DFT results

| Compound | Case | Method | Remark | Result |
|---|---|---|---|---|
| polar orthorhombic (Pca21) HfO2 with Zr on 50% of the cation sites, with the dopants filling adjacent cation planes in turn, normal to the polar phase's c axis | stress-free, Hf16Zr16O64 cell, uniform polarization reversal with the polar and spacer layers swapping roles | GGA-PBEsol | not checked against measurements | energy of the polarization-reversed state with respect to the starting state, for a fixed dopant arrangement 0.0 meV per formula unit; Ps along c (ΔP/2) 54.4 μC/cm² |
| aqueous [CrF5(H2O)]²⁻ | octahedral, quartet | B3LYP-D4/C-PCM with 12 explicit outer waters | - | average bond distance r(Cr–F) 1.923 angstrom; average chromium–water bond length 2.079 angstrom; no. of H-bonds donated to outer H₂O 2; number of H-bonds accepted by the solute from the outer waters 9 |
| (111) surface of silicon with every outermost atom terminated by a single hydrogen atom | etch step (*Si)3Si• + HBr(g) → (*Si)3SiBr + H(g) (the dangling bond taking Br from HBr), 1.15 nm² surface cell | RPBE//r2SCAN+rVV10 | r2SCAN+rVV10 missed its lab check on barriers; semilocal DFT tends to lower or remove radicals' barriers | barrier height ΔE‡ above the adsorbed pre-reaction complex 0.70 eV; barrier height relative to the separated reactants 0.62 eV; reverse barrier from the adsorbed products 0.05 eV; effective barrier (largest energy rise from an earlier to a later state along the pathway, including desorption) 0.70 eV |
| gaseous HfF4(C2H4)⁻ | doublet, anion of: (ethylene)tetrafluorohafnium | ωB97X-D3(BJ) | - | smallest ∠(F–Hf–F) 93 deg; ∠(F–Hf–F)_max 170 deg |